DFT (PBE) gives the (210) surface of IrAuBe2 (Fm-3m) an E_vac − EF of 4.78 eV.